| formula | symmetry | method | result |
|---|---|---|---|
| Fe$_{2}$IrB | #63 | r2SCAN meta-GGA | magnetisation 1.52 T; spin polarisation at Fermi level -28 % |
| FeCoIrGa | #216 | r2SCAN meta-GGA | magnetisation 1.14 T; spin polarisation at Fermi level 88 % |
| RbNaPuCl$_{6}$ | #163 | r2SCAN+rVV10 | magnetisation 0.16 T |
| MnPt$_{6}$Al | #123 | r2SCAN meta-GGA | magnetisation 0.46 T; spin polarisation at Fermi level 18 % |